K3Ni2O4(O2) in P1 by r2SCAN meta-GGA -> heat of formation -1.19 eV atom⁻¹
Mg4Rh7As6 in Im-3m by r2SCAN meta-GGA -> heat of formation -0.70 eV atom⁻¹